First-principles data

Q: What does r²SCAN+rVV10 give for the reaction MoF5* + H2 → MoHF4* + HF on TiN(111) with a full O overlayer on the next-layer N sites, a third of it H-terminated, carrying O-MoF₅* from MoF₆ + O-H* → O-MoF₅* + HF (0.93 nm² supercell)?
A: The bond distance of the new Mo-H bond in the final state is 1.67 Å.

Q: What does r²SCAN+rVV10 give for the reaction Mo(C6H6)* + H2 → Mo(H2)* + C6H6 (with the co-reactant's H-H bond parted) on amorphous TiO₂ with 4.1 OH groups per square nanometer and the Mo(C₆H₆) adsorbate left when Mo(C₆H₆)₂ reacts and C₆H₆ leaves (1.46 nm² supercell) (remark: one patch of a glass that a learned potential made; the precursor's own reaction is doubtful)?
A: The bond distance of the new Mo-H bond in the final state is 1.70 Å.

Q: What does r²SCAN+rVV10 give for the reaction Mo(CO)5* + H2 → Mo(CO)4(H2)* + CO on wurtzite CoO(0001) with 5.7 bridging OH per nm² (a model of cobalt's native oxide), carrying the product of Mo(CO)6 → Mo(CO)5* + CO (1.40 nm² supercell)?
A: The bond distance of the new Mo-H bond in the final state is 2.02 Å.

Task: estimate the r²SCAN+rVV10 result for the reaction Mo(CO)3(cht·H)* + H2 → MoH(CO)3* + cht·H2 on amorphous WO3 with 4.1 OH per nm² (a model of tungsten's native oxide), carrying the product of O-H* + Mo(cht)(CO)3 → O-Mo(CO)3(cht·H)* (1.46 nm² supercell) (remark: one patch of a glass that a learned potential made; other bonds change too; the precursor's own reaction is doubtful).
Answer: bond distance of the new Mo-H bond in the final state 1.74 Å